First-principles data

DFT (PBEsol) predicts that Cu2Rh (space group #71) has a resistivity at 300 K of 9 μΩ cm.
DFT (PBEsol) predicts that infinite-layer CuSrO2 (uniaxially strained by +2.4% along [110]) has a resistivity at 300 K of 12 μΩ cm.
r2SCAN meta-GGA gives Cd4PdSr (space group #187) (lattice fixed to that of SrPdAg4) a resistivity at 300 K of 15 μΩ cm.
DFT (PBEsol) gives RuPtGaAl (space group F-43m) a resistivity at 300 K of 11 μΩ cm.
r2SCAN meta-GGA gives ZnNb2 (space group #139) a resistivity at 300 K of 49 μΩ cm.
DFT (PBEsol) gives GaSr2O4 (space group #139) (lattice fixed to that of Sr2AlO4) (remark: doubtful) a resistivity at 300 K of 105 μΩ cm.
r2SCAN meta-GGA gives Mo2Nb2CN3 (space group #6) a resistivity at 300 K of 20 μΩ cm.
DFT (PBEsol) gives NbZrSe4 (space group #119) a resistivity at 300 K of 165 μΩ cm.
DFT (PBEsol) gives RhLa2Se (space group #166) a resistivity at 300 K of 30 μΩ cm.
DFT (PBEsol) predicts that Hf2CAs (space group #160) has a resistivity at 300 K of 44 μΩ cm.
DFT (PBEsol) predicts that AlAuNb4C2 (space group #187) has a resistivity at 300 K of 24 μΩ cm.
DFT (PBEsol) gives IrRu3 (space group #25) a resistivity at 300 K of 7 μΩ cm.
r2SCAN meta-GGA predicts that Heusler InCu2Lu (space group #225) has a resistivity at 300 K of 14 μΩ cm.
DFT (PBEsol) gives Zr4AsC2S (space group #187) a resistivity at 300 K of 30 μΩ cm.
DFT (PBEsol) predicts that LaAg2Ca (space group #225) has a resistivity at 300 K of 24 μΩ cm.
r2SCAN meta-GGA predicts that Al2Ag4La (space group #139) has a resistivity at 300 K of 23 μΩ cm.